Mn5Ir4 (space group No. 139), pressurized to 3 GPa | HSE06 hybrid DFT (remark: not the ground state; doubtful: the cell isn't fully relaxed) | volume per atom: 14 Å³/atom
Cd3BeTe4 (space group No. 160) | GGA-PBEsol | volume per atom: 31 Å³/atom